OCCHCO adsorbed on Co(0001) by r2SCAN+rVV10//rev-vdW-DF2 (remark: the same calculation in rev-vdW-DF2 missed its lab check) → formation energy E_f with respect to gaseous H₂O, CH₄ and H₂ 4.95 eV
CH2 adsorbed on Si-terminated PtSi(011) (axes b < a < c) by optB88-vdW//rev-vdW-DF2 (remark: the same calculation in rev-vdW-DF2 missed its lab check) → formation energy referenced to gas-phase CH₄ and H₂ 0.95 eV
NH₂NH on the (0001) surface of ruthenium precovered with 9.8 NH species per nm², cell cross-section 1.02 nm^2 by r2SCAN+rVV10//rev-vdW-DF2 (remark: the same calculation in rev-vdW-DF2 missed its lab check on clean surfaces; the layer rearranges into a higher form than its reference, and a lower one may exist) → formation energy referenced to gas-phase NH₃ and H₂ 1.73 eV, shift in adsorption energy vs. the clean surface (positive if weaker) 1.68 eV
CHCHCHCHCHCH adsorbed on an aluminum-terminated γ-TiAl(110) slab by RPBE//rev-vdW-DF2 (remark: the same calculation in rev-vdW-DF2 missed its lab check) → formation energy referenced to gas-phase CH₄ and H₂ 8.50 eV
one added water molecule (whole or as two hydroxyls) in amorphous In-Zn oxide (In:Zn = 5:1), at a site beside a void where it rests at charge 0 as two hydroxyls, with O bonded to In at 2.12 Å, In at 2.12 Å, In at 2.19 Å, and O bonded to Zn at 2.13 Å, Zn at 2.15 Å, In at 2.16 Å, Fermi level at the conduction band minimum, against water vapour by HISS (remark: a learned potential made the glass; not checked against measurements, and a related check on crystals missed; without dispersion; one site in one model) → E_f (q = 0) -1.74 eV
C2H5 adsorbed on Ni/Si-terminated NiSi(010) (axes b < a < c) by rev-vdW-DF2 (remark: this method missed its lab check) → formation energy referenced to gas-phase CH₄ and H₂ 0.37 eV
BC/Rh(211) adsorption system by optB88-vdW//rev-vdW-DF2 (remark: the same calculation in rev-vdW-DF2 missed its lab check) → formation energy E_f with respect to gaseous BH₃, CH₄ and H₂ -0.18 eV
single O₂ molecule in an interstitial position in amorphous InGaZnO₄ cooled from the melt at 3 K/ps, next to a cavity, relaxed structure at charge 0: triplet O₂ bound to Zn through one O at 2.43 Å, second O not metal-bound, E_F at CBM, vs. O₂(g) by r2SCAN (remark: a learned potential made the glass; not checked against measurements, and a related check on crystals missed; without dispersion; one site in one model) → E_f (q = -1) 0.18 eV, E_f (q = -2) -0.24 eV